BaCo2Ge2 (space group I4/mmm) was studied in DFT (PBEsol), where its density of states within about 0.2 eV of the Fermi level equals 0.391 states/eV per atom. ScTi2N2 (space group Immm) was studied in DFT-LDA, where its density of states within about 0.2 eV of the Fermi level equals 0.566 states/eV per atom.